Simulation summary

| Formula | Case | Functional | Remark | Result |
|---|---|---|---|---|
| Ti33.33O66.67 glass (at.%) | Eu-on-Ti substitution (Eu_Ti) | HSE06 | this method failed its lab check; a learned potential made the glass | site-to-site spread (1σ) of the (0/-1) transition level above the valence band maximum 0.17 eV; site-to-site spread (1σ) of the (-1/-2) transition level above the valence band maximum 0.31 eV |
| N57.14Si42.86 glass | C-on-N substitution (C_N) | HSE06 | this method failed its lab check in oxides; a learned potential made the glass | site-to-site spread (1σ) of the (+1/0) transition level above the valence band maximum 0.95 eV; site-to-site spread (1σ) of the (0/-1) transition level above the valence band maximum 0.47 eV; site-to-site spread (1σ) of the (+1/-1) transition level above the valence band maximum 0.62 eV |
| O<sub>0.5714</sub>In<sub>0.1429</sub>Ga<sub>0.1429</sub>Zn<sub>0.1429</sub> glass | substitutional W on the Ga site (W<sub>Ga</sub>) | HSE06 | this method failed its lab check; a learned potential made the glass | site-to-site spread (1σ) of the (+3/+2) transition level above the valence band maximum 0.24 eV; site-to-site spread (1σ) of the (+2/+1) transition level above the valence band maximum 0.71 eV |
| amorphous ZrO2 | Sr on Zr's site | HSE06 | this method failed its lab check; a learned potential made the glass | site-to-site spread (1σ) of the (0/-1) transition level above the valence band maximum 0.15 eV; site-to-site spread (1σ) of the (0/-2) transition level above the valence band maximum 0.13 eV |
| Al40O60 glass (at.%) | Re-on-Al substitution (Re_Al) | HSE06 | this method failed its lab check; a learned potential made the glass | site-to-site spread (1σ) of the (+3/+2) transition level above the valence band maximum 0.47 eV; site-to-site spread (1σ) of the (+2/+1) transition level above the valence band maximum 0.42 eV; site-to-site spread (1σ) of the (+1/0) transition level above the valence band maximum 0.22 eV; site-to-site spread (1σ) of the (0/-1) transition level above the valence band maximum 0.57 eV |
| amorphous SiO2 | Si on O's site | HSE06 | this method failed its lab check; a learned potential made the glass; HSE06 spreads holes too much in silica | site-to-site spread (1σ) of the (+2/+1) transition level above the valence band maximum 0.54 eV; site-to-site spread (1σ) of the (+1/0) transition level above the valence band maximum 0.52 eV; site-to-site spread (1σ) of the (0/-1) transition level above the valence band maximum 0.65 eV; site-to-site spread (1σ) of the (-1/-2) transition level above the valence band maximum 0.41 eV; site-to-site spread (1σ) of the (+2/0) transition level above the valence band maximum 0.33 eV; site-to-site spread (1σ) of the (0/-2) transition level above the valence band maximum 0.38 eV |
| Si40N40O20 glass (at.%) | In-on-Si substitution (In_Si) | HSE06 | this method failed its lab check in oxides; a learned potential made the glass | site-to-site spread (1σ) of the (0/-1) transition level above the valence band maximum 0.41 eV |
| Hf33.33O66.67 glass (at.%) | Zn-on-Hf substitution (Zn_Hf) | HSE06 | this method failed its lab check; a learned potential made the glass | site-to-site spread (1σ) of the (0/-1) transition level above the valence band maximum 0.35 eV; site-to-site spread (1σ) of the (-1/-2) transition level above the valence band maximum 0.18 eV |
| La20Al20O60 glass (at.%) | interstitial F atom (F_i) | HSE06 | this method failed its lab check; a learned potential made the glass; the carrier often lies away from the defect | site-to-site spread (1σ) of the (0/-1) transition level above the valence band maximum 0.16 eV |
| Y40O60 glass (at.%) | Lu-on-Y substitution (Lu_Y) | HSE06 | this method failed its lab check; a learned potential made the glass; the carrier often lies away from the defect | site-to-site spread (1σ) of the (+1/0) transition level above the valence band maximum 0.35 eV; site-to-site spread (1σ) of the (0/-1) transition level above the valence band maximum 0.11 eV |
| Sc40O60 glass (at.%) | interstitial F atom (F_i) | HSE06 | this method failed its lab check; a learned potential made the glass | site-to-site spread (1σ) of the (0/-1) transition level above the valence band maximum 0.21 eV |